Q: What does HISS give for a near-interface Si vacancy at nitrided SiO₂ on the polar faces of 4H-SiC (0.6 Å into the 4H-SiC from interface 1, the Si face, (0001), of 4H-SiC against nitrided SiO2, at a site bonded to 3 C + 1 N) (remark: one site in one model; the same calculation in HSE06 missed its lab check)?
A: The transition level above valence band of 4H-SiC (-2/-3) is 3.43 eV.